First-principles data

* initially bare monoclinic HfO2(-111), after adding 10.7 HF per nm², one impact of a neutral 25 eV Ar atom, normal impact, in-plane distance from the aim point 1.26 Å for H (depth 0.3 Å) and 1.79 Å for F (depth 0.2 Å), sample at 0 K, depths referenced to the topmost host atom, negative outward: r2SCAN molecular dynamics (remark: the total energy wasn't well conserved; one trajectory, not a mean) E_kin of the projectile at 35.8 fs 9.26 eV, E_kin of the projectile at 44.8 fs 2.52 eV, E_kin of the projectile at 84.7 fs 2.44 eV, E_kin of the projectile at 118.7 fs 3.04 eV, E_kin of the projectile at 134.4 fs 3.08 eV, E_kin of the projectile at 166.2 fs 3.10 eV